Computed values

kyawthuite (bismuth antimonate) | r2SCAN+D4 | DOS effective mass of electrons m_de: 1.25 m0 | minimum energy separation to the next conduction band for states near the CBM: 0.77 eV | smallest principal value of the conduction-band effective mass tensor: 0.45 m0 | maximum directional electron effective mass: 4.32 m0 | CB to CB+1 separation ΔE at the CBM k-point: 0.84 eV | DOS effective mass m_d* for holes: 4.96 m0
InOCl (Pmmn) | r2SCAN meta-GGA | DOS effective mass of electrons m_de: 0.37 m0 | smallest principal value of the conduction-band effective mass tensor: 0.31 m0 | maximum directional electron effective mass: 0.48 m0 | CB to CB+1 separation ΔE at the CBM k-point: 2.67 eV | DOS effective mass m_d* for holes: 7.45 m0 | effective hole mass m_h* along the direction of smallest mass: 0.76 m0
vacancy-ordered double perovskite Tl2ZrCl6 (Fm-3m) | r2SCAN+rVV10 | DOS effective mass of electrons m_de: 4.75 m0 | smallest principal value of the conduction-band effective mass tensor: 2.18 m0 | maximum directional electron effective mass: 2.18 m0 | CB to CB+1 separation ΔE at the CBM k-point: 0.00 eV | DOS effective mass m_d* for holes: 8.75 m0 | effective hole mass m_h* along the direction of smallest mass: 1.60 m0
ThW2O8 (thorium tungstate) (P-3m1) | r2SCAN meta-GGA | DOS effective mass of electrons m_de: 4.28 m0 | smallest principal value of the conduction-band effective mass tensor: 1.20 m0 | maximum directional electron effective mass: 12.33 m0 | CB to CB+1 separation ΔE at the CBM k-point: 0.00 eV | DOS effective mass m_d* for holes: 15.68 m0 | effective hole mass m_h* along the direction of smallest mass: 4.18 m0
Na2PbF6 (sodium hexafluoroplumbate) (P4_2/mnm) | r2SCAN+rVV10 | DOS effective mass of electrons m_de: 0.95 m0 | smallest principal value of the conduction-band effective mass tensor: 0.98 m0 | maximum directional electron effective mass: 0.98 m0 | CB to CB+1 separation ΔE at the CBM k-point: 0.64 eV | DOS effective mass m_d* for holes: 5.85 m0 | effective hole mass m_h* along the direction of smallest mass: 7.16 m0
AsClF4 (P1) | r2SCAN+rVV10 | DOS effective mass of electrons m_de: 1.10 m0 | smallest principal value of the conduction-band effective mass tensor: 0.76 m0 | maximum directional electron effective mass: 1.62 m0 | CB to CB+1 separation ΔE at the CBM k-point: 3.87 eV | DOS effective mass m_d* for holes: 12.04 m0 | effective hole mass m_h* along the direction of smallest mass: 3.48 m0
ZrSnO4 (P2/c) | r2SCAN+rVV10 | DOS effective mass of electrons m_de: 1.49 m0 | smallest principal value of the conduction-band effective mass tensor: 0.67 m0 | maximum directional electron effective mass: 1.56 m0 | CB to CB+1 separation ΔE at the CBM k-point: 0.74 eV | DOS effective mass m_d* for holes: 4.39 m0 | effective hole mass m_h* along the direction of smallest mass: 2.24 m0
InZrF7 (P2_1) | r2SCAN+rVV10 | DOS effective mass of electrons m_de: 0.97 m0 | smallest principal value of the conduction-band effective mass tensor: 0.64 m0 | maximum directional electron effective mass: 1.68 m0 | CB to CB+1 separation ΔE at the CBM k-point: 1.18 eV | DOS effective mass m_d* for holes: 19.74 m0 | effective hole mass m_h* along the direction of smallest mass: 10.88 m0
SrTiTeO6 (P312) | r2SCAN+rVV10 | DOS effective mass of electrons m_de: 1.06 m0 | smallest principal value of the conduction-band effective mass tensor: 0.69 m0 | maximum directional electron effective mass: 3.21 m0 | CB to CB+1 separation ΔE at the CBM k-point: 1.23 eV | DOS effective mass m_d* for holes: 13.62 m0 | effective hole mass m_h* along the direction of smallest mass: 3.84 m0
PbHgF6 (R-3) | r2SCAN+rVV10 | DOS effective mass of electrons m_de: 0.50 m0 | smallest principal value of the conduction-band effective mass tensor: 0.47 m0 | maximum directional electron effective mass: 0.52 m0 | CB to CB+1 separation ΔE at the CBM k-point: 4.52 eV | DOS effective mass m_d* for holes: 11.11 m0 | effective hole mass m_h* along the direction of smallest mass: 1.73 m0
HgAl2O(BO3)2 (R32) | r2SCAN+rVV10 | DOS effective mass of electrons m_de: 0.78 m0 | smallest principal value of the conduction-band effective mass tensor: 0.66 m0 | maximum directional electron effective mass: 1.20 m0 | CB to CB+1 separation ΔE at the CBM k-point: 3.66 eV | DOS effective mass m_d* for holes: 9.37 m0 | effective hole mass m_h* along the direction of smallest mass: 2.30 m0
YBi3O4Cl4 (Pmm2) | r2SCAN+D4 | DOS effective mass of electrons m_de: 0.36 m0 | minimum energy separation to the next conduction band for states near the CBM: 1.02 eV | smallest principal value of the conduction-band effective mass tensor: 0.32 m0 | maximum directional electron effective mass: 0.50 m0 | CB to CB+1 separation ΔE at the CBM k-point: 1.14 eV | DOS effective mass m_d* for holes: 3.31 m0
ilmenite-type calcium stannate | r2SCAN+rVV10 | DOS effective mass of electrons m_de: 0.39 m0 | smallest principal value of the conduction-band effective mass tensor: 0.37 m0 | maximum directional electron effective mass: 0.46 m0 | CB to CB+1 separation ΔE at the CBM k-point: 3.45 eV | DOS effective mass m_d* for holes: 15.86 m0 | effective hole mass m_h* along the direction of smallest mass: 3.28 m0
BiZnO2Cl (P21/m) | r2SCAN+rVV10 | DOS effective mass of electrons m_de: 1.66 m0 | smallest principal value of the conduction-band effective mass tensor: 0.66 m0 | maximum directional electron effective mass: 2.29 m0 | CB to CB+1 separation ΔE at the CBM k-point: 0.63 eV | DOS effective mass m_d* for holes: 3.82 m0 | effective hole mass m_h* along the direction of smallest mass: 0.96 m0
InSnF3 (R-3) | r2SCAN meta-GGA | DOS effective mass of electrons m_de: 3.12 m0 | smallest principal value of the conduction-band effective mass tensor: 0.81 m0 | maximum directional electron effective mass: 1.54 m0 | CB to CB+1 separation ΔE at the CBM k-point: 1.12 eV | DOS effective mass m_d* for holes: 1.22 m0 | effective hole mass m_h* along the direction of smallest mass: 0.64 m0
TlGeCl2F (P2_1/m) | r2SCAN meta-GGA | DOS effective mass of electrons m_de: 0.85 m0 | smallest principal value of the conduction-band effective mass tensor: 0.34 m0 | maximum directional electron effective mass: 2.00 m0 | CB to CB+1 separation ΔE at the CBM k-point: 1.08 eV | DOS effective mass m_d* for holes: 4.04 m0 | effective hole mass m_h* along the direction of smallest mass: 1.29 m0
YInF6 (P-6) | r2SCAN+rVV10 | DOS effective mass of electrons m_de: 0.65 m0 | smallest principal value of the conduction-band effective mass tensor: 0.54 m0 | maximum directional electron effective mass: 0.74 m0 | CB to CB+1 separation ΔE at the CBM k-point: 3.79 eV | DOS effective mass m_d* for holes: 13.44 m0 | effective hole mass m_h* along the direction of smallest mass: 7.31 m0
Li2PbF6 (lithium hexafluoroplumbate) (P-31m) | r2SCAN+rVV10 | DOS effective mass of electrons m_de: 0.89 m0 | smallest principal value of the conduction-band effective mass tensor: 0.88 m0 | maximum directional electron effective mass: 0.94 m0 | DOS effective mass m_d* for holes: 14.80 m0 | effective hole mass m_h* along the direction of smallest mass: 4.62 m0 | hole effective mass in the heaviest direction: 11.78 m0
SrCd2Br6 (Pbcn) | r2SCAN meta-GGA | DOS effective mass of electrons m_de: 0.32 m0 | smallest principal value of the conduction-band effective mass tensor: 0.33 m0 | maximum directional electron effective mass: 0.34 m0 | CB to CB+1 separation ΔE at the CBM k-point: 0.55 eV | DOS effective mass m_d* for holes: 6.89 m0 | effective hole mass m_h* along the direction of smallest mass: 1.31 m0
monoclinic GaAlO3 | r2SCAN+rVV10 | DOS effective mass of electrons m_de: 0.35 m0 | smallest principal value of the conduction-band effective mass tensor: 0.32 m0 | maximum directional electron effective mass: 0.38 m0 | CB to CB+1 separation ΔE at the CBM k-point: 2.30 eV | DOS effective mass m_d* for holes: 4.63 m0 | effective hole mass m_h* along the direction of smallest mass: 2.10 m0